La2In2Se5S in Cm
functional: r2SCAN+D3(BJ)
electron effective mass m*: 0.22 m0

Hf3 Pt8 Ta1 in Immm
functional: GGA-PBEsol
K0: 228 GPa